Calculated properties

DFT-LDA predicts that Hf₄Te₃SO₂₀ in Pm (remark: doubtful: it includes the strain energy of another functional's geometry) has an energy of mixing ΔE_mix (reference states: HfSO₅ and HfTeO₅, both in space group Pnma) of -2.880 meV per atom.
SevenNet-l3i5 (machine-learned potential) gives Hf₂TeSO₁₀ in Pmc2₁ (remark: doubtful: the cell and its end members may not have kept one structure) an energy of mixing ΔE_mix (reference states: HfSO₅ and HfTeO₅, both in space group Pnma) of 31.13 meV per atom.